{"compound": "tetragonal HfFeRhIn", "space_group": "No. 111", "method": "MACE-MPA-0 (machine-learned potential)", "polycrystalline shear modulus in the Voigt-Reuss-Hill approximation [GPa]": 61.77, "Young's modulus E in the Hill approximation [GPa]": 162.2, "highest Γ-point phonon frequency of the simulation cell [cm^-1]": 203.4, "energy relative to the F-43m ordering [meV per atom]": 4.834, "ν (Hill average)": 0.313, "longitudinal wave speed cL in a polycrystal [km s⁻¹]": 4.434}